a-Si3N4 slab terminated by NH2 (4.3 nm⁻²) and NH (4.3 nm⁻²), reaction [C2H3O2]* + Hf(MeCp)2Me2 → Me* + [C2H3O2]Hf(MeCp)2Me (Hf(MeCp)2Me2 = dimethylbis(methylcyclopentadienyl)hafnium) at a full inhibitor layer of acetic acid (bound by AcOH + NH2* → C2H3O2* + NH3; 4.3 per nm²), 1.16 nm² surface unit cell, gas-phase pressure of 10 Pa | transition-state theory on optB88-vdW//r²SCAN+rVV10 (remark: not checked against measurements; an unconfirmed saddle; its edge-sharing tetrahedra may be unusually reactive; one patch of a glass that a learned potential made; the slab has a lower form; with estimated vibrations) | log10 of the site-normalized net reaction rate in s⁻¹ at 150 °C, with competing channels neglected: -20.1 | log10 of the site-normalized net reaction rate in s⁻¹ at 250 °C, with competing channels neglected: -16.8 | log10 of the site-normalized net reaction rate in s⁻¹ at 350 °C, with competing channels neglected: -14.7
Mo (110), bare, reaction MoCl5 → MoCl4* + Cl* at a full inhibitor layer of trimethoxy(phenyl)silane (bound by SiPh(OMe)3 → SiC9H13O3* + ½ H2; 1.3 per nm²), 1.54 nm² surface unit cell, gas-phase pressure of 10 Pa | transition-state theory on optB88-vdW//r²SCAN+rVV10 (remark: not checked against measurements; an upper limit; other bonds change too; with estimated vibrations) | log10 of the site-normalized net reaction rate in s⁻¹ at 250 °C, with competing channels neglected: 4.1 | log10 of the site-normalized net reaction rate in s⁻¹ at 400 °C, with competing channels neglected: 4.1 | log10 of the site-normalized net reaction rate in s⁻¹ at 550 °C, with competing channels neglected: 4.0
non-crystalline SiO2 with 4.1 surface OH groups per square nanometer, reaction [C4H7O2]* + Hf(NMe2)4 → NMe2* + [C4H7O2]Hf(NMe2)3 (Hf(NMe2)4 = tetrakis(dimethylamido)hafnium) at a full inhibitor layer of butanoic acid (bound by nPrCOOH + OH* → C4H7O2* + H2O; 3.4 per nm²), less one molecule per cell,, 1.45 nm² surface unit cell, gas-phase pressure of 10 Pa | transition-state theory on rev-vdW-DF2//r²SCAN+rVV10 (remark: not checked against measurements; a higher saddle may lie on the way; an unconfirmed saddle; one patch of a glass that a learned potential made; the by-product is still bonded; the slab has a lower form; with estimated vibrations) | log10 of the site-normalized net reaction rate in s⁻¹ at 150 °C, with competing channels neglected: -11.6 | log10 of the site-normalized net reaction rate in s⁻¹ at 250 °C, with competing channels neglected: -10.4 | log10 of the site-normalized net reaction rate in s⁻¹ at 350 °C, with competing channels neglected: -9.6
non-crystalline Al2O3 with 7.2 surface OH groups per square nanometer, reaction C6H6O3P* + H* → PhPO3H2 at a full inhibitor layer of phenylphosphonic acid (bound by PhPO3H2 + OH* → PC6H6O3* + H2O; 3.6 per nm²), surface cell area 1.11 nm² | transition-state theory on ωB97M-V//r²SCAN+rVV10 (remark: r2SCAN+rVV10 missed its lab check on layers' densities and losses; one patch of a glass that a learned potential made; other bonds change too; the loss may only thin the layer; the saddle may be that of another motion; the slab has a lower form; with estimated vibrations) | log10 of the site-normalized net reaction rate in s⁻¹ at 150 °C, with competing channels neglected: -32.3 | log10 of the site-normalized net reaction rate in s⁻¹ at 250 °C, with competing channels neglected: -22.6 | log10 of the site-normalized net reaction rate in s⁻¹ at 350 °C, with competing channels neglected: -16.1 | log10 of the site-normalized net reaction rate in s⁻¹ at 450 °C, with competing channels neglected: -11.4